First-principles data

YI$_{3}$ (yttrium iodide) in R$\bar{3}$
functional: r2SCAN+D4
density: 4.48 g/cm³
energy above competing phases: -217 meV/atom
experiment: density 4.62 g/cm³ (trigonal)